Computed values

According to LAK on r²SCAN geometries, an O atom (neighbours Ga at 2.00 Å (which has 4 O), Zn at 2.08 Å (4 O), In at 2.09 Å (4 O), Zn at 2.14 Å (4 O); 3.72 Å from the defect) at interstitial H (charge -1; as H on metal; nearest metals Zn at 1.6 Å, Ga at 1.9 Å, Zn at 2.7 Å, Zn at 3.0 Å and Zn at 3.6 Å) in amorphous InGaZnO4 (remark: such values missed their lab check; a learned potential made the glass; usually not the lowest form at this charge) has a ¹⁷O quadrupole coupling constant (C_Q) of -2.53 MHz and an EFG tensor asymmetry of 0.70.